## InGaZnO4 [P2/m], Ga on Zn's site next to a vacancy of O, with its cations ordered, on the O site with 2 Ga + 2 Zn neighbours at a mean 1.99 Å, net spin 1 μB at charge +2 and 0 μB at charge +1, in a metastable form at charge +2
DD-r2SCAN + one-dimensional multiphonon theory with HSE06 coupling results
remark: one charge is never the lowest (negative U); the pair isn't bound at some charges; depends on where the coupling is taken; such values missed their lab check badly, and real capture can be far faster
direct multiphonon capture cross-section at 300 K (hole capture at charge +1): 2.1e-21 cm²

## polar orthorhombic Hf0.5Zr0.5O2 with both Si substitution (3.12% of cation sites) and uncompensated O-site vacancies (1.56% of O sites), zero stress, single Zr16Hf15SiO63 SQS, homogeneous polarization switching via the tetragonal phase
DFT (PBEsol) results
remark: the same calculation in r2SCAN+rVV10 missed its lab check; real films switch at far lower fields
intrinsic coercive field from the path's steepest slope (forward): 9.7 MV/cm
intrinsic coercive field from the path's steepest slope (backward): 8.1 MV/cm

## the reaction 2 PtF6(g) + SiH2I2(g) → Pt2Si(s) + 6 F2(g) + H2(g) + I2(g)
optB88-vdW//rev-vdW-DF2 results
remark: this method missed its lab check, putting depositions too far uphill
electronic reaction energy: 14.85 eV
reaction free energy with each gas at 1 bar (200 °C): 11.58 eV
reaction free energy with each gas at 1 bar (300 °C): 10.95 eV
reaction free energy with each gas at 1 bar (400 °C): 10.32 eV

## a-InGaZnO (In:Ga:Zn = 1:1:2), O atom (bonded to 1 In, 1 Ga and 2 Zn; 3.01 Å from the defect) at an O vacancy holding one H (charge -1; as H on metal; the missing O was bonded to 3 In and 1 Zn; nearest metals Zn at 1.9 Å, In at 2.2 Å, In at 2.6 Å, In at 3.1 Å and Zn at 3.7 Å)
DFT (r2SCAN) results
remark: not checked against measurements; a learned potential made the glass; metals trap two of the electrons, and in HSE06 such forms are almost never as stable as charge +1; includes a lasting rearrangement of the glass; without the cell's charged background, about 0.2 eV higher per unit of positive charge; with the core hole its sign may differ
initial-state O 1s binding-energy shift (relative to its element's mean in the defect-free film): 0.40 eV
initial-state O 1s binding-energy shift (relative to the same atom without the defect): -0.23 eV